Computed values

formula	case	theory	remark	result
Si(110) surface with H termination	reaction PH3(g) + H* → PH2* + H2(g) (exchange with a surface group; the two bonds swap partners) at a surface Si atom, in-plane supercell area 1.25 nm²	ωB97M-V//r2SCAN+rVV10 with a CCSD(T) cluster correction	not checked against measurements	reactant adsorption energy (negative if bound) -0.17 eV; reaction energy with both reactants and products at infinite separation -0.14 eV; product-complex energy relative to the separated reactants (products adsorbed, not yet desorbed) -0.18 eV; E_des of the gaseous product 0.04 eV
(101)-oriented alpha-cristobalite SiO₂ with a silanol number of 4.9 OH/nm2 (all single silanols)	reaction O-SiH2(NEt2)* + NH2 → O-SiH2(NEtCHMe)* + NH3 (hydrogen abstraction by a radical; following O-H* + SiH2(NEt2)2 → O-SiH2(NEt2)* + HNEt2; the grafted Si is bonded to one O of the surface), A_cell = 1.63 nm²	HSE06-D3(BJ)//r2SCAN+rVV10 with a CCSD(T) cluster correction	not checked against measurements; no other adsorption site was searched	E_ads before reaction (negative = bound) -0.06 eV